First-principles data

Q: What does DFT (PBEsol) give for Heusler MnCo2Si?
A: The bulk modulus B0 is 245 GPa.

Task: estimate the rVV10 result for C6H3F5O3Se [P-1] (at 1.5 GPa).
Answer: frequency of the lowest Γ-point optical mode (negative values denote imaginary frequencies) 21.31 cm-1

Experimentally, Fe2C (ε) at ambient pressure has a saturation moment per atom of 1.15 μB.
Task: estimate the DFT (PBEsol) result for Fe2C [I4/mcm] (12 GPa).
Answer: net magnetic moment μ 0.96 μB per atom

Q: What does DFT (PBEsol) give for MgCd3SeTe3 [R3m]?
A: The unit cell dimension a is 4.504 angstrom, the c is 44.02 angstrom, the density is 5.303 g/cm3 and the average distance from each atom to its closest neighbor is 2.738 angstrom.

Q: What does MACE-MPA-0 (machine-learned potential) give for TiCoAl2 [P4/mmm]?
A: The C44 is 130.7 GPa, the Poisson's ratio νH in the Hill approximation is 0.266, the longitudinal wave velocity of the polycrystalline aggregate is 7.379 km/s, the isotropic aggregate VS is 4.170 km/s and the Debye temperature from elastic wave velocities is 573.0 K.

Q: What does DFT-LDA give for Ba2SrInO [P4/mmm]?
A: The volume is 29.2 Å^3/atom.

Task: estimate the r2SCAN meta-GGA result for L21 Co2FeAl (biaxial ε∥ = +2.4%, (110) plane).
Answer: average in-plane stress (σxx + σyy)/2 (tensile > 0) 9.254 GPa

Task: estimate the DFT (PBEsol) result for MnPdSb4 [P2/m] (up-up-down-down magnetic structure).
Answer: theoretical band gap 0.00 eV